Calculated properties

R-3m Sb(0001) on F-43m GaP(110) | r²SCAN+rVV10 with HSE06 band edges (remark: this method failed a lab check: a barrier's change between two metals on one substrate) | electron barrier 1.25 eV | hole barrier 0.96 eV
ZrPd3/SiGe(001) stack | r2SCAN meta-GGA | interface energy 0.87 J/m²
Ni2Si(100)/GeAsSe(001) stack | r²SCAN+rVV10 | shortest distance across 2.25 Å | interface dipole 0.02 eV
CdTe0.4375S0.5625/CdSe, strained to GaSb (001) | HSE06+SOC | electron barrier from the first layer into the second -0.245 eV | hole barrier from the first layer into the second 0.325 eV | calculated first layer's gap 1.308 eV | calculated second layer's gap 1.388 eV